Compound & Case & Method & Remark & q_Bader of the reacting O atom at the transition state [e] & q_Bader of the reacting Si atom at the transition state [e] & q_Bader of the reacting Hf atom at the transition state [e] & q_Bader of the reacting Cl atom at the transition state [e] \\
\hline
amorphous SiO₂ with 4.1×10¹⁴ OH/cm² & reaction O-[C8H11O2Si]* + HfCl4 → O-HfCl3* + [C8H11O2Si]Cl at a full inhibitor layer of trimethoxy(phenyl)silane (bound by SiPh(OMe)3 + H* → SiC8H11O2* + CH4O; 2.1 per nm²), surface cell area 1.45 nm² & r2SCAN+rVV10 & one patch of a glass that a learned potential made; the slab has a lower form & -1.57 & 3.14 & 2.48 & -0.73 \\